Simulation summary

compound, system, functional, remark, "ε(+2/0) − E_VBM, In₀.₅Ga₀.₅As [eV]"
substitutional Ga on the As site near the interface of Al₂O₃ on In₀.₅Ga₀.₅As(110), "IF 1, upper (110) In₀.₅Ga₀.₅As face against Al₂O₃, depth 3.1 Å in In₀.₅Ga₀.₅As, NN: 2 Ga, 2 In", HISS, one site in one model; the same calculation in HSE06 missed its lab check, 0.13